{"compound": "MgZr3", "space_group": "I4/mmm", "system": "(001) plane strained biaxially by +1.5%", "method": "r2SCAN", "minimum optical phonon frequency ω_min at the Γ point (imaginary modes negative) [cm⁻¹]": 109.6}
{"compound": "A15 V3Pt", "system": "(001) plane strained biaxially by +0.8%", "method": "HSE06", "minimum optical phonon frequency ω_min at the Γ point (imaginary modes negative) [cm⁻¹]": 114.8}